DFT results

Task: estimate the PBEsol+D3(BJ) result for the (100) surface of Cs2MgSnTe4 (I-42m) (4.5 Å film) (remark: doubtful: it includes the strain energy of another functional's geometry).
Answer: surface energy σ 0.38 J/m2

Q: What does MGGAC give for a (010) thin film of AgOF (thickness: approx. 10 Å, indexing: ordered cell) (remark: doubtful: the cell's symmetry or starting geometry may have kept it from a lower structure)?
A: The CBM depth below vacuum is 5.54 eV.

Task: estimate the vdW-DF-cx result for Ta$_5$Fe (No. 123).
Answer: net spin moment 0.06 μ_B/atom

Q: What does HISS give for a Ga dopant on an Al site in Zr$_2$ZnAl (No. 139) (substitution level 1/8)?
A: The near-Fermi-level density of states (DOS, window half-width ≈ 0.4 eV) is 0.566 states/eV per atom.

Task: estimate the PET-OMat-S (machine-learned potential) result for Cu$_6$BiPS$_8$ (No. 216).
Answer: VRH shear modulus G 18.52 GPa, Hill Young's modulus E$_H$ 50.85 GPa, maximum zone-centre phonon frequency ω$_{max}$ of the modelled cell 335.0 cm⁻¹, mixing enthalpy with respect to P-43m Cu$_3$BiS$_4$ and P-43m Cu$_3$PS$_4$ 46.01 meV/atom, Hill-averaged Poisson ratio 0.372 and longitudinal sound speed in the polycrystalline material 4.377 km/s

Task: estimate the r²SCAN result for a P dopant on a N site (next to 6 Nb) in TiNb$_2$N$_3$ (No. 187) (substitution level 1/12).
Answer: lattice parameter a 2.979 Å, lattice parameter c 8.548 Å, mean distance between the dopant and its 6 nearest neighbours 2.349 Å and ΔV$_{atom}$/V$_{atom}$ 4.468 %

Q: What does HSE give for a Re dopant on a Mo site in TaVMoRu (No. 99) (substitution level 1/8)?
A: The near-Fermi-level density of states (DOS, window half-width ≈ 0.4 eV) is 0.327 states/eV per atom.

Task: estimate the HSE result for Te substituting for Cu in 2H-CuAlO2 (P63/mmc) (1 in 8) (remark: doubtful: it includes the strain energy of another functional's geometry).
Answer: substitution energy E$_{sub}$ 1.16 eV